Simulation summary

When the point defect B$_\text{O}$ in periclase (MgO) (charge q = 0, 2S = 3) is calculated with HSE06 hybrid DFT, the on-site force constant of B (in any direction) is 14.0 eV/Å².